- Si4CGe3 in R3m, neutral Ge-on-Si antisite (site 3 of 4), 32-atom cell: r2SCAN mean outward shift of the defect site's first shell of neighbours 0.051 Å, largest shift of a host atom 0.054 Å
- cubic HfSiO4 in F-43m, neutral hafnium vacancy, 24-atom supercell: PBE mean outward shift of the defect site's first shell of neighbours 0.143 Å, largest shift of a host atom 0.868 Å
- tetragonal Nb2W2Mo in I4/mmm, neutral antisite molybdenum on the niobium sublattice, 25-atom supercell: r2SCAN mean outward shift of the defect site's first shell of neighbours -0.021 Å, largest shift of a host atom 0.023 Å
- rhombohedral ordered Ta0.8Nb0.2C in R-3m, neutral carbon vacancy (site 1 of 3), 40-atom supercell: PBEsol mean outward shift of the defect site's first shell of neighbours 0.045 Å, largest shift of a host atom 0.050 Å
- WMoSe4 in P-6m2, neutral Se vacancy (next to 3 W), 24-atom cell: r²SCAN+D3(BJ) mean outward shift of the defect site's first shell of neighbours -0.078 Å, largest shift of a host atom 0.094 Å
- Zn3SeTe2 in I-4m2, neutral Te-on-Se antisite, 30-atom cell: PBEsol mean outward shift of the defect site's first shell of neighbours 0.138 Å, largest shift of a host atom 0.139 Å
- trigonal Cd5HgTe6 in P3m1, neutral antisite tellurium on the cadmium sublattice (site 5 of 5), 36-atom supercell: LDA mean outward shift of the defect site's first shell of neighbours 0.173 Å, largest shift of a host atom 0.379 Å
- tetragonal ordered Hf0.75Ti0.25O2 in I-42m, neutral oxygen vacancy (3-fold site), 24-atom supercell: PBEsol mean outward shift of the defect site's first shell of neighbours -0.020 Å, largest shift of a host atom 0.230 Å
- Pb3Sn3S5Se in Cm, neutral S-on-Pb antisite (next to 6 S), 36-atom cell: PBEsol mean outward shift of the defect site's first shell of neighbours 0.177 Å, largest shift of a host atom 0.620 Å
- hexagonal NbWO4 in P-6m2, neutral oxygen vacancy (next to 3 W), 24-atom supercell: PBE+D3(BJ) mean outward shift of the defect site's first shell of neighbours -0.014 Å, largest shift of a host atom 0.042 Å
- rhombohedral Ta2VB6 in R-3m, neutral antisite tantalum on the vanadium sublattice, 36-atom supercell: r2SCAN mean outward shift of the defect site's first shell of neighbours 0.029 Å, largest shift of a host atom 0.030 Å
- rhombohedral Al3BAs4 in R3m, neutral antisite arsenic on the boron sublattice, 32-atom supercell: PBEsol mean outward shift of the defect site's first shell of neighbours 0.288 Å, largest shift of a host atom 0.363 Å
- rhombohedral InGa2AlO6 in R3, neutral indium vacancy, 40-atom supercell: PBE mean outward shift of the defect site's first shell of neighbours 0.113 Å, largest shift of a host atom 0.376 Å
- AuCu3-type ScIn3 in Pm-3m, neutral indium vacancy, 32-atom supercell: PBEsol mean outward shift of the defect site's first shell of neighbours -0.061 Å, largest shift of a host atom 0.136 Å
- triclinic Si6C5Ge in P1, neutral antisite germanium on the carbon sublattice (site 2 of 5), 24-atom supercell: PBE mean outward shift of the defect site's first shell of neighbours 0.282 Å, largest shift of a host atom 0.508 Å
- rhombohedral ordered Mg0.5Zn0.5O in R3m, neutral magnesium vacancy, 28-atom supercell: PBEsol mean outward shift of the defect site's first shell of neighbours 0.210 Å, largest shift of a host atom 0.217 Å
- trigonal Sn4Ge2Se3Te3 in P3m1, neutral tin vacancy (site 2 of 4), 36-atom supercell: r2SCAN mean outward shift of the defect site's first shell of neighbours 0.125 Å, largest shift of a host atom 0.299 Å
- hexagonal AlCu in P-6m2, neutral copper vacancy, 36-atom supercell: PBE mean outward shift of the defect site's first shell of neighbours -0.022 Å, largest shift of a host atom 0.081 Å
- cubic ordered Sn0.125Si0.375Ge0.5 in P-43m, neutral silicon vacancy, 32-atom supercell: LDA mean outward shift of the defect site's first shell of neighbours -0.272 Å, largest shift of a host atom 0.480 Å
- orthorhombic HfNbN2 in Pmma, neutral niobium vacancy, 32-atom supercell: PBE mean outward shift of the defect site's first shell of neighbours 0.104 Å, largest shift of a host atom 0.134 Å
- WMoS3Se in P3m1, neutral S vacancy (site 2 of 6), 36-atom cell: PBE+D3(BJ) mean outward shift of the defect site's first shell of neighbours -0.049 Å, largest shift of a host atom 0.050 Å
- SiO2 in P213, neutral Si vacancy (site 1 of 2), 24-atom cell: r2SCAN mean outward shift of the defect site's first shell of neighbours 0.160 Å, largest shift of a host atom 0.524 Å
- orthorhombic ordered Mo0.75W0.25S2 in Imm2, neutral sulfur vacancy (site 2 of 4), 24-atom supercell: r²SCAN+D3(BJ) mean outward shift of the defect site's first shell of neighbours -0.025 Å, largest shift of a host atom 0.037 Å
- B2 CoAl in Pm-3m, neutral aluminum vacancy, 32-atom supercell: PBE mean outward shift of the defect site's first shell of neighbours -0.008 Å, largest shift of a host atom 0.039 Å
- trigonal SnPt2Se6 in P-3m1, neutral tin vacancy, 36-atom supercell: r²SCAN+D3(BJ) mean outward shift of the defect site's first shell of neighbours -0.049 Å, largest shift of a host atom 0.258 Å
- rhombohedral MgZn2O3 in R3, neutral oxygen vacancy (site 1 of 4), 24-atom supercell: PBEsol mean outward shift of the defect site's first shell of neighbours -0.211 Å, largest shift of a host atom 0.278 Å
- cubic MgTe in F-43m, neutral magnesium vacancy, 32-atom supercell: PBE mean outward shift of the defect site's first shell of neighbours -0.163 Å, largest shift of a host atom 0.163 Å
- trigonal GaAlB2N4 in P3m1, neutral antisite boron on the gallium sublattice, 32-atom supercell: LDA mean outward shift of the defect site's first shell of neighbours -0.228 Å, largest shift of a host atom 0.312 Å
- monoclinic ordered Mg0.8Zn0.2S in C2/m, neutral magnesium vacancy (site 1 of 2), 30-atom supercell: PBE mean outward shift of the defect site's first shell of neighbours 0.089 Å, largest shift of a host atom 0.135 Å
- rhombohedral ordered Sc0.5Ga0.5N in R-3m, neutral scandium vacancy, 28-atom supercell: PBE mean outward shift of the defect site's first shell of neighbours 0.118 Å, largest shift of a host atom 0.119 Å
- rhombohedral GeSe, neutral selenium vacancy, 32-atom supercell: rev-vdW-DF2 mean outward shift of the defect site's first shell of neighbours -0.106 Å, largest shift of a host atom 0.701 Å
- hexagonal CsRbNi2Cl6 in P-6m2, neutral chlorine vacancy (site 2 of 2), 30-atom supercell: r2SCAN mean outward shift of the defect site's first shell of neighbours 0.069 Å, largest shift of a host atom 0.186 Å